Computed values

Sb2Si3S9 [P63/m], (0001) plane strained biaxially by +1% by rev-vdW-DF2 → calculated smallest direct gap 1.884 eV
intermetallic TiRuAl5 [P4/mmm], (001) plane strained biaxially by -1% by DFT-HSE06 → density of states within about 0.2 eV of the Fermi level 0.267 states/eV per atom
HgZn3STe3 [R3m] by PET-MAD-S 1.6 (machine-learned potential) → bulk modulus 48 GPa
intermetallic RuPd2Au6 [Immm] by DFT-r2SCAN (remark: doubtful) → energy of formation 0.09 eV/atom
OsF2I2 [Cmmm] by PBE0 (remark: doubtful: the result may have an error that comes from the set-up or the analysis) → largest spin moment on one atom 1.155 μB
Cd2SnO4 [Pbam] by SevenNet-l3i5 (machine-learned potential) → bulk modulus 134 GPa
VPtSe3Te [Cm], +1% biaxial strain in the (100) plane by r²SCAN+D3(BJ) → lattice constant a 13.03 Å, lattice constant b 3.712 Å, lattice constant c 6.109 Å, density 7.588 g/cm³, mean distance to the nearest neighbour 2.492 Å, shortest distance from Te to its first shell of neighbours 2.635 Å
iridium silicide Ir5Si3 [Cmmm] by optB88-vdW (remark: doubtful: it includes the strain energy of another functional's geometry) → energy of formation -0.33 eV/atom